Calculated properties

Calculations on ZnN2O6 (Pa-3) with PBEsol yield a lattice parameter along the a axis of 7.495 Å.
Calculations on Ge3Si3N8 (Cc) with r2SCAN (remark: doubtful: it includes the strain energy of another functional's geometry) yield a heat of formation of -0.69 eV atom⁻¹.
Calculations on an atomically thin sheet of rhombohedral ordered InTe0.5Se0.5 (R3m, No. 160) (1 monolayer) with MACE-MPA-0+D3(BJ) (machine-learned potential) yield a cleaving energy of 0.30 J/m².
Calculations on a (110)-oriented surface of inverse Heusler Fe2NiSi (3.9 Å thick film) with PBE yield a total magnetic moment per atom of 1.27 μB per atom.
With PBE+D3(BJ), we obtain for monoclinic SnPtS2Se2 (C2/m, No. 12) an average layer-to-layer distance of 5.738 Å.
With PBEsol, we obtain for the point defect Va(O)^{×} (next to 2 Ta) in monoclinic TaNbO5 (Pm, No. 6) (+1% biaxial strain in the (001) plane of the ordered structure, 28-atom supercell, referenced to the pure elements) a formation energy E_f of 5.33 eV.
With PBE+D3, we obtain for a (10-10)-oriented surface of wurtzite ZnTe (P6_3mc, No. 186) (11.3 Å thick film) a valence band maximum below the vacuum level of 5.22 eV. When ZnTe (F-43m) is measured, the ionisation energy is 5.79 eV.
Calculations on cubic ordered In0.5Ga0.5 (Pm-3m, No. 221) with LDA (remark: doubtful) yield a near-Fermi-level density of states (DOS, window half-width ≈ 0.4 eV) of 0.473 states/eV per atom.
With rigid-ion Morse (force field), we obtain for monoclinic LiAlSiGeO6 (C2, No. 5) a volume per atom of 10.3 Å^3/atom.
With SCAN, we obtain for the (100) surface of SnSi3 (P2/m) (5.7 Å film, hydrogen-capped) a calculated direct gap E_g,dir of 1.522 eV.
Calculations on tetragonal ordered Sc0.6In0.4N (I4/mmm, No. 139) with PET-MAD-S 1.6 (machine-learned potential) yield a volume per atom of 11.9 Å^3/atom.
With WC, we obtain for a (001)-oriented surface of rocksalt SnTe (Fm-3m, No. 225) (15.7 Å thick film) (remark: doubtful: it includes the strain energy of another functional's geometry) a surface energy per unit area of 0.27 J/m².